Computed values

compound; space group; case; method; remark; result
Pd5Ni3; P4/mmm, No. 123; -; LDA; -; "near-Fermi-level density of states (DOS, window half-width ≈ 0.4 eV) 1.574 states/eV per atom; spin polarisation in the vicinity of the Fermi level -44.58 %; largest on-site spin moment 0.824 Bohr magnetons"
Zr2S3; C2/m, No. 12; neutral vacancy on the Zr sublattice (site 3 of 3), 30-atom cell; r2SCAN; -; near-Fermi-level density of states (DOS, window half-width ≈ 0.4 eV) 0.335 states/eV per atom
MnNiS4; -; P dopant on a S site (next to 1 Mn and 2 Ni) in a sheet, 1 in 24; r2SCAN; doubtful; ionization energy 5.8 eV
BaFe4Sb12; Im-3; neutral Sb vacancy, 34-atom cell, from the pure elements; AM05; doubtful: it includes the strain energy of another functional's geometry; formation energy E_f 3.0 eV
TiMo4S8Se2; -; 2D slab; r2SCAN; doubtful; ionization energy 5.9 eV
(110)-oriented RuCo4Ni surface; Amm2, No. 38; 5.3 Å film; WC; -; electron work function 4.2 eV
Sn3Ge3Si; Cm, No. 8; neutral vacancy on the Sn sublattice (site 5 of 6), 42-atom cell; SG4; -; near-Fermi-level density of states (DOS, window half-width ≈ 0.4 eV) 0.206 states/eV per atom
Ba2CuGa3Al4; P-4m2; neutral Ga vacancy (5-fold site), 30-atom cell, from the pure elements; PBEsol; -; formation energy E_f 1.8 eV
K2BaMo2O8; R-3m, No. 166; neutral vacancy on the O sublattice (2-fold site), 26-atom cell, from the pure elements; AM05; doubtful: it includes the strain energy of another functional's geometry; formation energy E_f 5.1 eV
(11-20)-oriented FeCo3Ni2 surface; P3m1, No. 156; 7.4 Å film; HISS; -; "near-Fermi-level density of states (DOS, window half-width ≈ 0.2 eV) 0.147 states/eV per atom; spin polarisation in the vicinity of the Fermi level 81.23 %; largest on-site spin moment 3.430 Bohr magnetons"
YFBr2; Immm, No. 71; 2D slab, 1 layer; MACE-MPA-0+D3(BJ) (machine-learned potential); -; cleavage energy 0.2 J m⁻²
(110)-oriented Co2C surface; Pnnm, No. 58; 6.1 Å film; PBEsol; -; calculated VBM–CBM gap 0.0 eV
double perovskite MgLa2GeO6; -; Ni dopant on a Ge site, 1 in 4; HSE03; doubtful; calculated largest Eg near the Fermi energy 3.059 eV
Bi4Ta2O11; P-1, No. 2; Zr dopant on a Ta site (site 1 of 2), 1 in 4; SCAN; -; "calculated largest Eg near the Fermi energy 2.514 eV; calculated ε(lowest unoccupied) − ε(highest occupied) 0.194 eV"
pyrite-type SiN2; -; Cu dopant on a Si site, 1 in 8; vdW-DF2; -; substitution energy E_sub 4.7 eV
(0001)-oriented D024 TiNi3 surface; -; 10.3 Å film; LDA; -; near-Fermi-level density of states (DOS, window half-width ≈ 0.2 eV) 0.930 states/eV per atom